DFT-PBEsol gives randomly distributed substitutional Ag on Ni sites in nickel monosilicide (NiSi) [No. 62] (defect-to-lattice-site ratio 3.1:100, corresponding to 6% of the nickel positions) a minimum interatomic distance r_min for Ag-Ag pairs of 2.71 Å, a minimum Ag–Ni nearest-neighbor distance of 2.62 Å, a minimum Ag–Si nearest-neighbor distance of 2.37 Å, a minimum interatomic distance r_min for Ni-Ni pairs of 2.55 Å, a minimum Ni–Si nearest-neighbor distance of 2.17 Å and a minimum interatomic distance r_min for Si-Si pairs of 2.47 Å.
DFT-PBEsol predicts that randomly distributed substitutional Ag on Ta sites in tantalum (Ta) [No. 229] (concentration of 12.0 per 100 host sites) has a minimum interatomic distance r_min for Ag-Ag pairs of 2.78 Å, a minimum Ag–Ta nearest-neighbor distance of 2.77 Å and a minimum interatomic distance r_min for Ta-Ta pairs of 2.70 Å.